DFT results

| formula | space group | case | functional | remark | result | measured |
|---|---|---|---|---|---|---|
| V$_4$N$_2$PAs | P-6m2, No. 187 | (11-20) surface plane, slab thickness = 7.5 Å | PET-OMat-S (machine-learned potential) | - | γ$_{surf}$ 1.57 J/m2 | - |
| AgBiOSe | P4/nmm, No. 129 | neutral vacancy on the Bi sublattice (V$_{\mathrm{Bi}}$), 32-atom supercell, elemental reference states | HSE06 | doubtful: it includes the strain energy of another functional's geometry | formation enthalpy 3.50 eV | - |
| YRu6As4 | P-6m2 | Ge substituting for As (9-fold site), 1 in 12 | PBEsol | - | D(E) averaged from about 0.4 eV below to about 0.4 eV above E$_F$ 0.605 states/eV per atom | - |
| cobaltite (cobalt sulfarsenide) | - | (010) surface plane, slab thickness = 5.5 Å | LDA | - | ionization potential (IP) 4.86 eV | - |
| NbPt$_2$Pd$_6$ | C2/m, No. 12 | (100) surface plane, slab thickness = 11.1 Å | r2SCAN | - | average distance from each atom to its closest neighbor 2.697 angstrom; slab thickness between the outermost nuclei 10.24 angstrom; min. internuclear distance 2.636 angstrom | - |
| TaTi$_2$Sn$_2$Se$_{10}$ | C2/m, No. 12 | 2D sheet, 2L | HSE06+D3(BJ) | doubtful: the cells may differ in a second way, such as a distortion that only some of them made, so their differences needn't come from the stated change | D(E) averaged from about 0.2 eV below to about 0.2 eV above E$_F$ 0.238 states/eV per atom | - |
| Rb$_2$CaZn$_2$S$_4$ | C2/m, No. 12 | (010) surface plane, slab thickness = 4.0 Å | r2SCAN | - | γ$_{surf}$ 0.38 J/m2 | - |
| PtCu$_2$Al | I-4m2, No. 119 | - | SevenNet-l3i5 (machine-learned potential) | - | lowest zone-centre optic mode frequency (negative when imaginary) 93.47 cm-1 | - |
| Ti$_2$SiN | P6$_3$/mmc, No. 194 | - | HSE06 | - | D(E) averaged from about 0.4 eV below to about 0.4 eV above E$_F$ 0.313 states/eV per atom | - |
| Ir$_3$Co | Imm2, No. 44 | (100) surface plane, slab thickness = 5.4 Å | PBEsol | - | average distance from each atom to its closest neighbor 2.514 angstrom; slab thickness between the outermost nuclei 3.889 angstrom; min. internuclear distance 2.478 angstrom | - |
| V$_4$Fe$_5$Al | P4/mmm, No. 123 | - | r²SCAN+rVV10 | doubtful: it includes the strain energy of another functional's geometry | formation energy from the elements -0.11 eV atom⁻¹ | - |
| Ti$_2$Pt$_3$Ni$_3$ | Pmmm, No. 47 | Mn-on-Ti substitution (Mn$_{\mathrm{Ti}}$), 1 of 8 replaced | r²SCAN+rVV10 | doubtful: it includes the strain energy of another functional's geometry | substitution energy E$_{sub}$ 0.94 eV | - |
| ZrSnS$_3$Se | Cm, No. 8 | - | HSE06+D3 | - | V/N 24.4 Å3/atom | - |
| WCoNi2 | I4/mmm | (100) surface, 3.5 Å film | PBEsol | - | workfunction 4.91 eV | - |
| BaMgAuAg | R3m, No. 160 | - | PBEsol | - | D(E) averaged from about 0.2 eV below to about 0.2 eV above E$_F$ 0.507 states/eV per atom; average band velocity magnitude at E$_F$ 5.861 10⁵ m/s; Voigt–Reuss–Hill shear modulus 19.89 GPa; Young's modulus (Voigt–Reuss–Hill average) 51.51 GPa; stiffness matrix element C11 83.79 GPa; stiffness matrix element C12 36.98 GPa | - |
| Ge$_6$C | R3m, No. 160 | neutral vacancy on the Ge sublattice (V$_{\mathrm{Ge}}$) (site 8 of 12), cell size N$_{atoms}$ = 42 | PBEsol | - | D(E) averaged from about 0.4 eV below to about 0.4 eV above E$_F$ 0.194 states/eV per atom | - |
| InGa$_4$Al$_3$Se$_8$ | P3m1, No. 156 | Si-on-Al substitution (Si$_{\mathrm{Al}}$) (site 1 of 3), 1 of 12 replaced | r²SCAN+D3(BJ) | doubtful: the moment doesn't fit the electron count, so bands are partly filled on this k-mesh | total magnetization of the cell 0.778 Bohr magnetons; highest spin magnetic moment among all atomic sites 0.144 Bohr magnetons | - |
| SrCuO4 | P-1 | (001) surface, 12.2 Å film | r2SCAN | - | workfunction 5.05 eV | - |
| HfIn$_7$Bi$_8$ | Imm2, No. 44 | middle impurity pair | PBEsol | doubtful | energy change ΔE on forming the pair from isolated defects -0.106 eV | - |
| TaMo2CN2 | P-6m2 | - | r2SCAN | - | computed E$_{gap}$ 0.00 eV | - |
| NbWMo$_4$ | Cmm2, No. 35 | (100) surface plane, slab thickness = 9.5 Å | HSE06 | - | D(E) averaged from about 0.2 eV below to about 0.2 eV above E$_F$ 0.624 states/eV per atom | - |
| BeTlSbCl$_6$ | P3, No. 143 | 2D sheet, 2L | HSE12s | - | computed minimum direct band gap 3.627 eV | - |
| Au$_{12}$In$_3$Sb | Fmm2, No. 42 | - | PBEsol | - | V/N 18.2 Å3/atom | - |
| CaPbGeO$_4$ | Fdd2, No. 43 | - | BEEF-vdW | doubtful | m$_e$* 1.11 m0 | - |
| Ta6W5Ru | Immm | neutral Ru-on-W antisite (site 3 of 3), 24-atom cell | PBEsol | doubtful: it relaxed to a cell whose proportions differ from the given one's by over 8% | D(E) averaged from about 0.4 eV below to about 0.4 eV above E$_F$ 0.494 states/eV per atom | - |
| Hf$_2$Al | P6$_3$/mmc, No. 194 | - | r²SCAN-L | - | V/N 19.7 Å3/atom | - |
| Sr$_4$Ca$_3$Zn$_2$ | C2/m, No. 12 | (010) surface plane, slab thickness = 8.5 Å | PBEsol | - | D(E) averaged from about 0.2 eV below to about 0.2 eV above E$_F$ 1.288 states/eV per atom | - |
| alpha-Sr$_2$VO$_4$ | I4/mmm, No. 139 | Al-on-vanadium substitution (Al$_{\mathrm{V}}$), 1 of 5 replaced | r2SCAN | doubtful: the average over energy may be far from the value at the Fermi level itself, and can even change the other way | D(E) averaged from about 0.4 eV below to about 0.4 eV above E$_F$ 0.188 states/eV per atom | - |
| MgHg$_3$SeTe$_3$ | R3m, No. 160 | (11-20) surface plane, slab thickness = 11.3 Å | r2SCAN | - | γ$_{surf}$ 0.20 J/m2 | - |
| beta-lithium aluminium hydride | - | - | HSE06 | - | cell length a 4.552 angstrom; unit cell dimension c 10.20 angstrom; theoretical density 1.193 g/cm^3; average distance from each atom to its closest neighbor 1.706 angstrom; min. internuclear distance 1.638 angstrom | LiAlH4 (monoclinic, P21/c): density = 0.9 g/cm³ |
| MgCuP | P4/nmm, No. 129 | (001) surface plane, slab thickness = 12.2 Å | PBEsol | - | ionization potential (IP) 2.99 eV | - |
| Cd2Zn2S3Se | Fmm2 | neutral S vacancy (site 2 of 2), 32-atom cell, from the pure elements | r2SCAN | - | formation enthalpy 3.10 eV | - |